Computed values

InGeSb in Cm
functional: AM05
remark: doubtful: it includes the strain energy of another functional's geometry
heat of formation: 0.10 eV atom⁻¹

WAu3 in Pmmn
functional: DFT-r2SCAN
average DOS within approximately ±0.2 eV of the Fermi level: 1.036 states/eV per atom

Y5Ti3N8 in R-3m, -0.8% [1-100] uniaxial strain
functional: N12
V/N: 12.0 A^3/atom

Yb3Ag2HgGe3 in Amm2
functional: DFT-r2SCAN
V/N: 21.1 A^3/atom

Y5Zr3N8 in R-3m
functional: DFT-PBEsol
remark: without LO-TO splitting
ω_max(Γ): 593 cm^-1

CdCr2VO6 in R3, +3% [11-20] uniaxial strain
functional: DFT-r2SCAN
V/N: 10.5 A^3/atom

Si3Ge4 in C2/m
functional: GFN1-xTB (tight binding)
remark: doubtful
electron effective mass m*: 0.33 m0

NaLi2InF6 in R3
functional: SevenNet-0 (machine-learned potential)
arithmetic mean of the Voigt and Reuss shear moduli: 18.47 GPa
aggregate Young's modulus Y (VRH): 48.01 GPa
stiffness matrix element C11: 72.53 GPa
stiffness matrix element C12: 32.46 GPa
stiffness matrix element C13: 21.76 GPa
stiffness matrix element C33: 64.50 GPa

In5Ga3Se8 in P3m1, -1% uniaxial strain along [11-20]
functional: HSE06@PBE
calculated band-gap energy: 1.17 eV

Ir7Sn in Fm-3m
functional: DFT-PBEsol
longitudinal wave velocity of the polycrystalline aggregate: 5.295 km/s
transverse sound velocity vt of the polycrystalline aggregate: 2.960 km/s
Debye temperature derived from elastic moduli: 400.9 K

Cd2Zn3Te5 in I-4m2
functional: Stillinger-Weber (force field)
V/N: 30.5 A^3/atom

MgZnSe2 in P-6m2
functional: PBEsol+D3(BJ)
stiffness matrix element C44: 24.64 GPa
Poisson's ratio νH in the Hill approximation: 0.378
longitudinal wave velocity of the polycrystalline aggregate: 4.274 km/s
transverse sound velocity vt of the polycrystalline aggregate: 1.892 km/s
Debye temperature derived from elastic moduli: 225.7 K

TiS2, sheet, +3% biaxial strain in its plane
functional: DFT-PBEsol
calculated Eg (direct): 0.431 eV

In3GaTeSe3 in Cm
functional: HSE06+D3(BJ)
calculated band-gap energy: 0.62 eV

WPd2NiGe2 in P-4m2
functional: WC
average DOS within approximately ±0.2 eV of the Fermi level: 1.015 states/eV per atom

PbGeS2 in P4/mmm
functional: DFT-PBEsol
heat of formation: -0.32 eV atom⁻¹